DFT results

- MnP-type PdSi, (010) surface, 8.6 Å film: r2SCAN average DOS within approximately ±0.2 eV of the Fermi level 0.391 states/eV per atom
- 2H-TaS$_2$ [P6$_3$/mmc], sheet, 1 layer: PBE average DOS within approximately ±0.2 eV of the Fermi level 0.739 states/eV per atom